transition-state theory on HSE06-D3(BJ)//r2SCAN+rVV10 run on otherwise H-covered Ge(001) with a (2×1) reconstruction, reaction SiH3* → SiH* + H2(g) (elimination from an adsorbed fragment; the group's H leaves with one of its own H atoms) at the two atoms of one dimer (Ge-SiH3 and Ge-H), 2.56 nm² cell (remark: not checked against measurements) finished: log10 of the rate constant of crossing the barrier in s⁻¹ (300 °C) = -5.1, log10 of the rate constant of crossing the barrier in s⁻¹ (400 °C) = -2.4, log10 of the rate constant of crossing the barrier in s⁻¹ (500 °C) = -0.3
transition-state theory on ωB97M-V//r2SCAN+rVV10 run on OH-terminated a-Al2O3, 7.2 OH/nm², etch step *Al + *OH + HF(g) + HF(g) → *Al-F + HF(g) + H2O(g) (HF turning OH into H2O, with a second HF as the proton's relay), 1.11 nm² cell (remark: not checked against measurements; one patch of a glass that a learned potential made; other bonds change too; the products lie above the transition state; the surface is metastable, as it has a lower form) finished: log10 of the rate constant of crossing the barrier in s⁻¹ (from the adsorbed state, 25 °C) = 6.0, log10 of the rate constant of crossing the barrier in s⁻¹ (from the adsorbed state, 250 °C) = 8.9, log10 of the rate constant of crossing the barrier in s⁻¹ (from the adsorbed state, 600 °C) = 10.5
transition-state theory on r2SCAN+rVV10 run on otherwise clean Ge(001)-2×1 in which one Sn atom replaces the first atom's dimer partner, reaction H* + H* → H2(g) (recombinative desorption) at neighbouring atoms of two dimers in one row (Ge-H and Ge-H), 2.56 nm² cell (remark: this method missed its lab check on barriers) finished: log10 of the rate constant of crossing the barrier in s⁻¹ (300 °C) = 0.3, log10 of the rate constant of crossing the barrier in s⁻¹ (400 °C) = 2.2, log10 of the rate constant of crossing the barrier in s⁻¹ (500 °C) = 3.6
transition-state theory on rev-vdW-DF2//r2SCAN+rVV10 run on H-covered Si(110), reaction SiCl4(g) + H* → SiCl3* + HCl(g) (exchange with a surface group; the two bonds swap partners) at a surface Si atom, 1.25 nm² cell (remark: not checked against measurements; another reaction may be faster) finished: log10 of the rate constant of crossing the barrier in s⁻¹ (from the adsorbed state, 800 °C) = 1.0
transition-state theory on rev-vdW-DF2//r2SCAN+rVV10 run on OH-covered a-SiO2 with 4.1 OH nm⁻², reaction O-H* + AlCl3 → O-AlCl2* + HCl (first ligand exchange), 1.45 nm² cell (remark: r2SCAN+rVV10 missed its lab check on barriers; a lower path may exist; one patch of a glass that a learned potential made; the products lie above the transition state) finished: log10 of the rate constant of crossing the barrier in s⁻¹ (from the adsorbed state, 100 °C) = 4.5, log10 of the rate constant of crossing the barrier in s⁻¹ (from the adsorbed state, 200 °C) = 6.0, log10 of the rate constant of crossing the barrier in s⁻¹ (from the adsorbed state, 300 °C) = 7.0, log10 of the rate constant of crossing the barrier in s⁻¹ (from the adsorbed state, 400 °C) = 7.7
transition-state theory on RPBE//r2SCAN+rVV10 run on otherwise H-covered Si(001)-2×1, with its top three layers of Ge, reaction Cl* + H* → HCl(g) (recombinative desorption; both atoms leave one Ge atom) with both atoms from the first of two neighbouring top atoms that aren't dimerised (GeH-Cl and GeH-H), 2.36 nm² cell (remark: r2SCAN+rVV10 missed its lab check on barriers) finished: log10 of the rate constant of crossing the barrier in s⁻¹ (400 °C) = 2.9, log10 of the rate constant of crossing the barrier in s⁻¹ (600 °C) = 5.4, log10 of the rate constant of crossing the barrier in s⁻¹ (800 °C) = 7.0, log10 of the rate constant of crossing the barrier in s⁻¹ (1000 °C) = 8.1
transition-state theory on ωB97M-V//r2SCAN+rVV10 run on β-Si3N4 (0001) surface with NH2 and NH densities of 6.0 and 6.0 nm⁻², respectively, reaction N-H* + Zr(NEtMe)4 → N-Zr(NEtMe)3* + HNEtMe (first ligand exchange), 1.50 nm² cell (remark: r2SCAN+rVV10 missed its lab check on barriers) finished: log10 of the rate constant of crossing the barrier in s⁻¹ (from the adsorbed state, 100 °C) = 2.2, log10 of the rate constant of crossing the barrier in s⁻¹ (from the adsorbed state, 200 °C) = 4.4, log10 of the rate constant of crossing the barrier in s⁻¹ (from the adsorbed state, 300 °C) = 5.8, log10 of the rate constant of crossing the barrier in s⁻¹ (from the adsorbed state, 400 °C) = 6.8
transition-state theory on HSE06-D3(BJ)//r2SCAN+rVV10 run on clean Ge-terminated Si(001)-(2×1), reaction N (adatom) + Ge (top layer) → N (top layer) + Ge (adatom) (an adatom's exchange into the top layer), 2.36 nm² cell (remark: not checked against measurements) finished: log10 of the rate constant of crossing the barrier in s⁻¹ (400 °C) = 9.9, log10 of the rate constant of crossing the barrier in s⁻¹ (600 °C) = 10.5, log10 of the rate constant of crossing the barrier in s⁻¹ (800 °C) = 10.9, log10 of the rate constant of crossing the barrier in s⁻¹ (1000 °C) = 11.1
transition-state theory on ωB97M-V//r2SCAN+rVV10 run on amorphous HfO2 with 6.7 OH per nm², reaction O-H* + AlMe2(OiPr) → O-AlMe(OiPr)* + CH4 (first ligand exchange), 1.19 nm² cell (remark: r2SCAN+rVV10 missed its lab check on barriers; one patch of a glass that a learned potential made) finished: log10 of the rate constant of crossing the barrier in s⁻¹ (from the adsorbed state, 100 °C) = 0.5, log10 of the rate constant of crossing the barrier in s⁻¹ (from the adsorbed state, 200 °C) = 2.9, log10 of the rate constant of crossing the barrier in s⁻¹ (from the adsorbed state, 300 °C) = 4.4, log10 of the rate constant of crossing the barrier in s⁻¹ (from the adsorbed state, 400 °C) = 5.5
transition-state theory on rev-vdW-DF2//r2SCAN+rVV10 run on Cu(111) with 1.1 F per nm² on its terrace, etch step *CuF + *F → CuF2(g) (the Cu is an adatom, and takes F from the terrace), 0.88 nm² cell (remark: not checked against measurements; a higher saddle may lie on the way; the products lie above the transition state) finished: log10 of the rate constant of crossing the barrier in s⁻¹ (25 °C) = 9.2, log10 of the rate constant of crossing the barrier in s⁻¹ (250 °C) = 10.8, log10 of the rate constant of crossing the barrier in s⁻¹ (600 °C) = 11.6
transition-state theory on ωB97M-V//r2SCAN+rVV10 run on AlOF in the amorphous phase, ligand transfer F* + Hacac → acac* + HF, which hands acac to a top Al atom (originally bonded to 4 F and 2 O), 1.39 nm² cell (remark: r2SCAN+rVV10 missed its lab check on barriers; a higher saddle may lie on the way; a lower path may exist; one site of one small amorphous model; the barrier may be largely the molecule's release from another site; the starting site has a lower form) finished: log10 of the rate constant of crossing the barrier in s⁻¹ (from the adsorbed state, 150 °C) = -10.4, log10 of the rate constant of crossing the barrier in s⁻¹ (from the adsorbed state, 250 °C) = -6.0, log10 of the rate constant of crossing the barrier in s⁻¹ (from the adsorbed state, 350 °C) = -2.9
transition-state theory on r2SCAN+rVV10 run on Ru(0001) with 4.0×10¹⁴ F/cm² on its terrace, etch step *RuO + *F → RuOF(g) (the Ru is an adatom, and takes F from the terrace), 1.01 nm² cell (remark: not checked against measurements; a higher saddle may lie on the way; a structure isn't fully relaxed; the products lie above the transition state) finished: log10 of the rate constant of crossing the barrier in s⁻¹ (25 °C) = 3.2, log10 of the rate constant of crossing the barrier in s⁻¹ (250 °C) = 7.5, log10 of the rate constant of crossing the barrier in s⁻¹ (600 °C) = 9.7
transition-state theory on HSE06-D3(BJ)//r2SCAN+rVV10 run on fluorinated wurtzite ZnO(10-10), with 11.9 F per nm², ligand transfer F* + AlCl(CH3)2 → Cl* + AlF(CH3)2, which hands Cl to a top Zn atom (originally bonded to 4 F and 1 O; already with 1 Cl in place of as many F), 1.34 nm² cell (remark: r2SCAN+rVV10 missed its lab check on barriers; a higher saddle may lie on the way; a lower path may exist; the products lie above the transition state; the surface is metastable, as it has a lower form) finished: log10 of the rate constant of crossing the barrier in s⁻¹ (from the adsorbed state, 150 °C) = 10.7, log10 of the rate constant of crossing the barrier in s⁻¹ (from the adsorbed state, 250 °C) = 11.0, log10 of the rate constant of crossing the barrier in s⁻¹ (from the adsorbed state, 350 °C) = 11.3
transition-state theory on RPBE//r2SCAN+rVV10 run on unpassivated Ir(111) surface, reaction Ti(NMe2)3* → Ti(NMe2)2* + NMe2* (further dissociation; following Ti(NMe2)4 → Ti(NMe2)3* + NMe2*; the grafted Ti is bonded to three Ir of the surface), 1.02 nm² cell (remark: not checked against measurements) finished: log10 of the rate constant of crossing the barrier in s⁻¹ (100 °C) = 2.4, log10 of the rate constant of crossing the barrier in s⁻¹ (200 °C) = 4.6, log10 of the rate constant of crossing the barrier in s⁻¹ (300 °C) = 6.1, log10 of the rate constant of crossing the barrier in s⁻¹ (400 °C) = 7.1
transition-state theory on r2SCAN+rVV10 run on clean Si0.75Ge0.25(001)-(2×1), coherently strained to the Si lattice constant (−1.0%), reaction SiH2Cl2(g) → SiHCl2* + H* (dissociative adsorption) at the two atoms of one dimer (bare Si and bare Si), 2.36 nm² cell (remark: this method missed its lab check on barriers; one random arrangement of the alloy) finished: log10 of the rate constant of crossing the barrier in s⁻¹ (from the adsorbed state, 800 °C) = 10.7, log10 of the rate constant of crossing the barrier in s⁻¹ (from the adsorbed state, 1000 °C) = 11.0
transition-state theory on RPBE//r2SCAN+rVV10 run on unpassivated Mo(110) surface, reaction SiH3(NiPr2) → SiH3* + NiPr2* (dissociative adsorption), 1.12 nm² cell (remark: r2SCAN+rVV10 missed its lab check on barriers; a lower path may exist) finished: log10 of the rate constant of crossing the barrier in s⁻¹ (from the adsorbed state, 100 °C) = 7.8, log10 of the rate constant of crossing the barrier in s⁻¹ (from the adsorbed state, 200 °C) = 8.9, log10 of the rate constant of crossing the barrier in s⁻¹ (from the adsorbed state, 300 °C) = 9.7, log10 of the rate constant of crossing the barrier in s⁻¹ (from the adsorbed state, 400 °C) = 10.2